Compound & Space group & Case & Method & Remark & Result \\
\hline
TaW2Mo5 & I4/mmm & - & r²SCAN+SOC & - & electronic DOS in a window of about ±0.2 eV centered on the Fermi energy 0.480 states/eV per atom \\
GaIn$_3$NAs$_3$ & R3m & - & MACE-MPA-0 (machine-learned potential) & - & formation enthalpy 0.03 eV atom⁻¹ \\
SnLa$_2$CaO$_6$ & R3 & - & GGA-PBEsol & - & static dielectric constant 20.9 \\
ordered Ba$_{0.5}$Sr$_{0.5}$Cu$_2$O$_3$ & C2/m & - & SCAN & - & theoretical VBM–CBM gap 0.00 eV \\
Al$_3$Ir$_2$ & P-3m1 & - & HSE & - & V/N 15.4 Å^3/atom \\
SrMoF6 & P312 & - & rSCAN & - & net magnetization 0.25 μB per atom \\
Cs$_2$SiS$_3$ & C2/m & -2.25% strain applied along the [010] axis & r²SCAN+D4 & - & E(ε) − E(0) 2.002 meV atom⁻¹; stress along the uniaxial loading direction (positive for tension) -0.896 GPa \\
RbScSnBr6 & P312 & - & DFT-LDA & doubtful: it includes the strain energy of another functional's geometry & formation enthalpy -1.68 eV atom⁻¹ \\
ordered AgCl$_{0.75}$Br$_{0.25}$ & I-42m & - & SevenNet-0 (machine-learned potential) & - & formation enthalpy -0.51 eV atom⁻¹ \\
Fe3GaSi2 & P6/mmm & +1.6% biaxial strain in the (0001) plane, other dimensions held & HSE03 & - & net magnetization 0.00 μB per atom \\
La$_4$O & Pm-3m & - & HSE & - & frequency of the lowest Γ-point optical mode (negative values denote imaginary frequencies) 77.31 cm-1 \\
ordered W$_{0.5}$Mo$_{0.5}$Se$_2$ & P-6m2 & - & PBEsol+DMFT & - & maximum long-time d-shell magnetic moment in the paramagnetic phase 0.027 μB; max. d-shell μ$_{inst}$ 1.756 μB \\